(20-1) Ag2Ga2TeSe3 surface (#5), Se-terminated, with Ga beneath, from the bulk band edges by r2SCAN+rVV10 → electron affinity 4.72 eV
Ba2Ta2O7 (Cmcm), (010) surface, ending in 2 O over Ba, from the bulk band edges by hybrid DFT (HSE06) → electron affinity 3.63 eV
(130) Ca3As4 surface (#43), terminated by a half-occupied layer of As, with 2 Ca (out of 3 Ca) and 2 As beneath, from the bulk band edges by hybrid DFT (HSE06) → electron affinity 3.19 eV
(001) Nb3Se5Cl7 surface (#11), Se-terminated, with Nb, 2 Cl, 2 Cl and Cl beneath, from the bulk band edges by hybrid DFT (HSE06) → electron affinity 4.48 eV
(001) calcium carbide surface (#139), C-terminated, with Ca beneath, from the bulk band edges by DFT (r2SCAN) → electron affinity 4.55 eV
(001) uranyl iodate surface (#14), O-terminated, with I, a half-occupied layer of O and O beneath, from the bulk band edges by DFT (r2SCAN) → electron affinity 4.54 eV
(011) Ba6Mg7F26 surface (#71), BaF2-terminated, with F, BaF2 and Mg beneath, from the bulk band edges by DFT (r2SCAN) → electron affinity -0.64 eV
BaZrGeO5 (C2/c), (130) surface, ending in 2 O over O, from the bulk band edges by DFT (r2SCAN) → electron affinity 2.48 eV
Sr3ZnCoO6 (C2/c), (110) surface, ending in Sr over O, from the bulk band edges by r2SCAN+U → electron affinity 2.47 eV
(100) C24H18CuN2O8 surface (#2), terminated by H (out of C2H2), with O, C, 2 H (out of CH2), a half-occupied layer of C, C (out of CH2), O, C2H (out of C2H2) and C2O beneath, from the bulk band edges by hybrid DFT (HSE06) → electron affinity 3.83 eV
(100) K2MoO3S surface (#12), K-terminated, with O beneath, from the bulk band edges by hybrid DFT (HSE06) → electron affinity 0.60 eV
Ge5Te4S (Imm2), (010) surface, ending in Te over Ge, from the bulk band edges by r2SCAN+rVV10 → electron affinity 4.09 eV
cubic BaSnO3 (Pm-3m), (100) surface, ending in SnO2 over BaO, from the bulk band edges by hybrid DFT (HSE06) → electron affinity 4.08 eV [observed: BaSnO3 (Pm-3m): electron affinity = 3.91 eV]
(110) C10H12Br4N2Pb surface (#12), PbBr2-terminated, with 2 H beneath, from the bulk band edges by hybrid DFT (HSE06) → electron affinity 4.92 eV
(11-1) thallium(III) selenide surface (#15), Tl-terminated, with Tl and Se beneath, from the bulk band edges by r2SCAN+rVV10 → electron affinity 3.60 eV
(10-11) Ca3NiMnO6 surface (#167), O-terminated, with CaNi beneath, from the bulk band edges by r2SCAN+U → electron affinity 2.15 eV
BaCoN3 (C2/m), (11-1) surface, ending in N over N and N, from the bulk band edges by DFT (r2SCAN) → electron affinity 2.68 eV
(010) BaPd2Se4 surface (#11), terminated by a half-occupied layer of PdSe2, with BaPdSe2 beneath, from the bulk band edges by hybrid DFT (HSE06) → electron affinity 4.53 eV
La3Au3Sb4 (I-43d), (100) surface, ending in half a plane of La2Au2 over 2 Sb, from the bulk band edges by r2SCAN+rVV10 → electron affinity 3.55 eV
(011) post-perovskite ferric oxide surface (#63), O-terminated, with O and O beneath, from the bulk band edges by r2SCAN+U → electron affinity 5.41 eV [observed: Fe2O3 (α, R-3c): electron affinity = 4.5 eV]
(10-10) cesium hexafluoroaurate surface (#148), F-terminated, with a half-occupied layer of F and F beneath, from the bulk band edges by DFT (r2SCAN) → electron affinity 6.31 eV
(001) CdZn3Se4 surface (#38), terminated by a half-occupied layer of Zn, with Se beneath, from the bulk band edges by r2SCAN+rVV10 → electron affinity 4.17 eV
TiTaO4 (I41md), (100) surface, ending in O over TiTaO2, from the bulk band edges by hybrid DFT (HSE06) → electron affinity 3.88 eV
(001) Hf3Ni4Sb4 surface (#121), terminated by a half-occupied layer of Ni, with Sb beneath, from the bulk band edges by DFT (r2SCAN) → electron affinity 3.55 eV